[r²SCAN+rVV10] Ba2InLaTe5 (100) in Cmc21, orthorhombic, a half-occupied layer of Ba2InLaTe5 termination above Ba2InLaTe5: outer atoms move out from slab middle (Ba) = -0.24 Å, outer atoms move out from slab middle (La) = -0.30 Å, outer atoms move out from slab middle (In) = -0.40 Å
[r2SCAN] GeLiSm (10-10) in P-62m, hexagonal, Sm termination above Ge: outer atoms move out from slab middle (Sm) = -0.12 Å
[r²SCAN+rVV10] YAgSn2Se4 in P2/m, (100) surface, ending in half a plane of YSn over 2 Se: outer atoms move out from slab middle (Y) = -2.01 Å, outer atoms move out from slab middle (Sn) = 0.39 Å
[r2SCAN] Y2Pt2In in P4/mbm, (110) surface, ending in half a plane of In over Y: outer atoms move out from slab middle (In) = -0.13 Å
[r2SCAN] PRuTa (100) in Pnma, orthorhombic, P termination above Ru: outer atoms move out from slab middle (P) = -0.23 Å
[r2SCAN] rock-salt tin(II) sulfide (210) in Fm-3m, cubic, a half-occupied layer of SnS termination above SnS: outer atoms move out from slab middle (Sn) = 0.02 Å, outer atoms move out from slab middle (S) = -0.12 Å
[r²SCAN+U] Fe2O9Sr3W (110) in C2/m, monoclinic, a half-occupied layer of Fe termination above O (out of SrO3), a half-occupied layer of Fe, SrO2 (out of SrO3), a half-occupied layer of Fe and SrO: outer atoms move out from slab middle (Fe) = -0.33 Å
[r2SCAN] high quartz (silicon dioxide), (10-11) surface plane, O termination above Si: outer atoms move out from slab middle (O) = -0.37 Å